Calculated properties

HSE06 hybrid DFT predicts that Ba2H2O2BrCl (P3m1) (superlattice period 1 + 1) has a harmonic average of the effective mass of holes over crystal directions of 1.954 m0.
vdW-DF-C09 gives InIrPdCa2 (Pmmm) (superlattice period 1 + 1) an electronic density of states near the Fermi level (within about 0.4 eV) of 0.461 states/eV per atom.
r²SCAN+D4 predicts that BaSrCd2Bi2H2 (P4mm) (1 + 1 superlattice) (remark: doubtful) has an extinction coefficient at 589 nm of 1.310.
r2SCAN meta-GGA gives RuV3 (Cmcm) an electronic density of states near the Fermi level (within about 0.4 eV) of 0.668 states/eV per atom.